Simulation summary

crystal & space group & case & functional & D(E) averaged from about 0.4 eV below to about 0.4 eV above E$_{F}$ [states/eV per atom] \\
\hline
Si$_{5}$C & P$\bar{6}$m2 & - & SCAN & 0.104 \\
WTe$_{3}$Se$_{8}$ & R$\bar{3}$m & at 3 GPa & DFT (LDA) & 0.391 \\
Ir$_{3}$TiO$_{8}$ & R$\bar{3}$ & - & DFT (r2SCAN) & 0.444 \\
AlGa$_{4}$P$_{2}$N$_{2}$Sb & Imm2 & - & hybrid DFT (HSE06) & 0.080 \\